Calculated properties

Crystal, Symmetry, System, Functional, Remark, Substitution energy [eV]
strontium tetraborate, "Pmn21, #31", "B-site Ge (site 2 of 2), 1 of 16 replaced", AM05, doubtful: it includes the strain energy of another functional's geometry, 5.65
Cu2CdSnTe4, I-42m, "Pt substituting for Cd, 1 in 4", HSE06, -, 1.52
tetragonal strontium titanate, "I4/mcm, #140", "Ti-site Cu, 1 of 8 replaced", r2SCAN+rVV10, -, 10.11
Mo2Ru3Co3, "P-6m2, #187", "Mo-site Nb (site 2 of 2), 1 of 6 replaced", HSE06, -, -0.56
Pt9AlSn2, "P4/mmm, #123", "Pt-site Co (site 3 of 4), 1 of 36 replaced", r²SCAN, -, 0.53
SnPtS3Te, "P3m1, #156", "S-site P (site 2 of 3), 1 of 12 replaced", SevenNet-l3i5 (machine-learned potential), doubtful: it includes the strain energy of another functional's geometry, 0.03
BaZn3P3, "Pm-3n, #223", "Zn-site Cd, 1 of 12 replaced", PET-OMAD-S (machine-learned potential), -, 0.60
orthorhombic CaVO3, "Pnma, #62", "vanadium-site Au, 1 of 8 replaced", vdW-DF-cx, doubtful: it includes the strain energy of another functional's geometry, 7.95
HfTi2NbN4, "Cmmm, #65", "N-site B (next to 2 Hf, 2 Nb and 2 Ti), 1 of 16 replaced", PET-OMAD-S (machine-learned potential), -, 2.16
Pt6AgIn, "P4/mmm, #123", "Ag-site Li, 1 of 4 replaced", GGA-PBEsol, -, -1.48
Mg5Pd2Cu, "Pbam, #55", "Mg-site Ca (13-fold site), 1 of 20 replaced", r²SCAN, -, 0.49
AgCu2Al4, "R-3m, #166", "Al-site Zn (next to 12 Al), 1 of 16 replaced", mBEEF, doubtful: it includes the strain energy of another functional's geometry, 0.01